## a free-standing (100) film of 8 cation layers cut from tetragonal (P42/nmc) ZrO2, indexed on a 3.6 × 3.6 × 5.2 Å cell, with 3 HF taken up on each face per 37 Å² cell
LDA on r²SCAN+rVV10 geometries results
remark: not checked against measurements; it may have no barrier to the lower form; only metastable
surface energy (mean of both faces, relative to the crystal and free HF at 0 K): -1.0 J/m²
energy relative to the bulk monoclinic (P21/c) phase and free HF at 0 K: -235.0 meV per cation

## a free-standing (100) film of 6 cation layers cut from monoclinic (P21/c) HfO2, with 1 NH3 taken up on each face per 27 Å² cell
one-shot HSE06 on r²SCAN+rVV10 orbitals and geometries results
remark: not checked against measurements
surface energy (mean of both faces, relative to the crystal and free NH3 at 0 K): 1.0 J/m²
energy relative to the bulk monoclinic (P21/c) phase and free NH3 at 0 K: 274.4 meV per cation
energy change from the bare film (per NH3 taken up, negative if favorable): -1.454 eV